crystal; theory; energy relative to the starting structure [eV]
Si: the Si(001) surface with 1 C, 1 O and 2 H added, structure f406f2; PBEsol; -4.23